First-principles data

PET-OMAD-S (machine-learned potential) run on Cd3PAs in Pmm2 finished: B0 = 55 GPa